First-principles data

tetragonal pentaniobium trisilicide [#140], uniaxial strain ∥ [100]: +3% by r2SCAN+SOC -> DOS near EF (about ±0.4 eV) 0.407 states/eV per atom
ZrMoSi [Pnma], +0.75% biaxial strain in the (001) plane by r2SCAN -> DOS near EF (about ±0.4 eV) 0.436 states/eV per atom, strain energy 2.035 meV per atom, avg. in-plane stress (+ = tension) 2.729 GPa
monoclinic Al5BP6 [#12] by PBEsol -> DOS near EF (about ±0.4 eV) 0.213 states/eV per atom
hexagonal Ag3AlB8 [#191] by PBEsol -> DOS near EF (about ±0.4 eV) 0.233 states/eV per atom
TiIr2 [I41/amd], on the lattice of TiCo2 by LDA -> DOS near EF (about ±0.4 eV) 0.477 states/eV per atom
tetragonal Y6Cu2ZnAg3 [#107] by PBEsol -> DOS near EF (about ±0.4 eV) 0.827 states/eV per atom, G_Hill 33.26 GPa, polycrystalline Young's modulus (Hill) 86.94 GPa, C11 122.7 GPa, C12 42.62 GPa, C13 58.96 GPa
hexagonal MgZr3C2 [#194] by r2SCAN -> DOS near EF (about ±0.4 eV) 0.512 states/eV per atom
monoclinic W2Mo2CrC5 [#6], ordered, space group Amm2, 25% unlike pairs by PBEsol -> DOS near EF (about ±0.4 eV) 0.233 states/eV per atom
cubic carbon ditelluride [#205] by MS-PBEl -> DOS near EF (about ±0.4 eV) 0.499 states/eV per atom
trigonal Sb3Ga3N5As [#156], under biaxial strain of +1% in the (0001) plane, other dimensions fixed by r2SCAN+D3(BJ) -> DOS near EF (about ±0.4 eV) 0.212 states/eV per atom, strain energy 2.457 meV per atom, avg. in-plane stress (+ = tension) 2.509 GPa
CoAuCuBi3 [P-3m1], -1.6% biaxial strain in the (11-20) plane by PBEsol -> DOS near EF (about ±0.4 eV) 0.650 states/eV per atom, strain energy 4.195 meV per atom, avg. in-plane stress (+ = tension) -1.949 GPa
tetragonal Ta5Ga3 [#140], +1.6% (110) biaxial strain by GAM -> DOS near EF (about ±0.4 eV) 0.614 states/eV per atom
PbCdTe2 [C2/m] by PBEsol -> DOS near EF (about ±0.4 eV) 0.182 states/eV per atom
monoclinic Au4SnGeSb2 [#10] by HSE06 -> DOS near EF (about ±0.4 eV) 0.355 states/eV per atom
hexagonal SbB2N3 [#176] by r2SCAN+rVV10 -> DOS near EF (about ±0.4 eV) 0.464 states/eV per atom
monoclinic V4AgAuS8 [#8], at a pressure of 3 GPa by r2SCAN -> DOS near EF (about ±0.4 eV) 0.562 states/eV per atom
orthorhombic Ti3TaCo4Al4 [#25], +0.5% (001) biaxial strain by PBEsol -> DOS near EF (about ±0.4 eV) 1.019 states/eV per atom, strain energy 0.459 meV per atom, avg. in-plane stress (+ = tension) 0.946 GPa
orthorhombic BaCaRu2O6 [#31], at a pressure of 5 GPa by r2SCAN -> DOS near EF (about ±0.4 eV) 0.796 states/eV per atom
tetragonal Re3Pt12Co [#123] by HSE06 -> DOS near EF (about ±0.4 eV) 0.580 states/eV per atom, spin polarisation near the Fermi level 14.18 %, largest atomic spin magnetic moment 2.232 Bohr magnetons
monoclinic Ru4Rh2NiAl7 [#12] by r2SCAN+SOC -> DOS near EF (about ±0.4 eV) 0.290 states/eV per atom
tetragonal ZrV2WN2 [#119] by GAM -> DOS near EF (about ±0.4 eV) 0.518 states/eV per atom
TaPt6Pb [Amm2], +0.5% biaxial strain in the (100) plane by HSE12 -> DOS near EF (about ±0.4 eV) 0.324 states/eV per atom
orthorhombic Mg2Hf2SbAs [#63], -1% (001) biaxial strain by r2SCAN+D3(BJ)-ATM -> DOS near EF (about ±0.4 eV) 0.402 states/eV per atom, strain energy 2.878 meV per atom, avg. in-plane stress (+ = tension) -2.223 GPa
monoclinic Ge5Si3C6 [#8], +2% (001) biaxial strain by SCAN+rVV10 -> DOS near EF (about ±0.4 eV) 0.069 states/eV per atom
FePt2Zn [Pmmm], spins up-up-down by LDA -> DOS near EF (about ±0.4 eV) 0.870 states/eV per atom, spin polarisation near the Fermi level -10.88 %, largest atomic spin magnetic moment 2.943 Bohr magnetons, energy relative to the FM-initialized state 98.04 meV per Fe atom
hexagonal Ti5BSn3 [#193] by PBEsol -> DOS near EF (about ±0.4 eV) 0.721 states/eV per atom
cubic lead metastannate [#227] by PBEsol -> DOS near EF (about ±0.4 eV) 0.668 states/eV per atom
orthorhombic Sc8In2AlGa [#44], +1.5% (100) biaxial strain by HSE06 -> DOS near EF (about ±0.4 eV) 0.871 states/eV per atom
tetragonal Ti3W2Rh [#123] by LDA -> DOS near EF (about ±0.4 eV) 0.985 states/eV per atom
tetragonal La2IrIn8 [#123] by LDA -> DOS near EF (about ±0.4 eV) 0.432 states/eV per atom
anticotunnite magnesium germanide, -0.8% (001) biaxial strain by PBEsol -> DOS near EF (about ±0.4 eV) 0.223 states/eV per atom, strain energy 0.932 meV per atom, avg. in-plane stress (+ = tension) -0.907 GPa
triclinic Rh2AlInO8 [#2] by r2SCAN -> DOS near EF (about ±0.4 eV) 0.557 states/eV per atom